Simulation summary

Compound	System	Functional	Remark	Result
SiO2 film on the Si(111) substrate	Si atom (bonded to 3 O at 1.62 to 1.66 Å and 1 Si at 2.55 Å; 1.4 Å from the defect's centre; 5.1 Å into the amorphous SiO2 from the interface) at an O vacancy (charge 0; 3.8 Å into the amorphous SiO2 from the interface) in a stack	HSE06 ΔSCF	atoms' shifts narrowly missed their lab check; one small model of the interface; the frozen core made Si's shifts 12% too large in test molecules; includes this model's interface dipole	core-level Si 2p binding-energy shift (relative to the mean line inside the Si without the defect) 3.37 eV
Si-I	Pt_Si–B_Si complex, charge -1, atom: Si with 1 B at 2.01 Å and 3 Si at 2.35 to 2.38 Å, 2.0 Å from the defect	PBEsol ΔSCF on r2SCAN geometries	such values missed their lab check; one k-point can split like atoms by about 0.3 eV; the frozen core may make Si's shifts 10 to 20% too large	core-level Si 2p binding-energy shift (relative to the perfect crystal) -0.51 eV